| Compound | Symmetry | Method | Average distance d_avg from Se to the 2 nearest atoms [Å] |
|---|---|---|---|
| V2Se3SN6Cl4 | P1 | r²SCAN+D3(BJ) | 1.758 |
| CsHg2TlTe3Se | P1 | DFT-r2SCAN | 2.598 |